We ran B3LYP-D4/C-PCM on the intermediate in the aqueous cleavage of the B-O bond of BF2-OSi(OH)3 (a cluster model of borosilicate glass) by H3PO4 (3 further explicit waters, etchant at 1 mol/L, associative path; at this point: adduct) and found that its r(B–O_leaving) is 1.431 Å.
When the transition state of the gas-phase ligand exchange Co(acac)2 + BCl3 → Co(acac)Cl + BCl2OC(CH3)(CHC(CH3)(O)) (quartet path, step 1 of 2; acac: acetylacetonate) is calculated with ωB97X-D3(BJ), the boron–oxygen distance for the bond that the reaction forms is 2.49 Å and the Mayer bond order of the new B–O bond made by the reaction is 0.09.
When the first transition state in the aqueous cleavage of the B-O bond of B(OH)2-OSi(OH)3 (a cluster model of borosilicate glass) by water (1 further explicit water, in pure water, associative path; at this point: B-O forms) is calculated with B3LYP-D4/C-PCM, the r(B–O_leaving) is 1.408 Å, the abs(ν$_{imag}$) is 202 cm⁻¹, the length of the forming B–O bond is 1.932 Å and the bond angle between the attacking and departing groups is 101 degrees.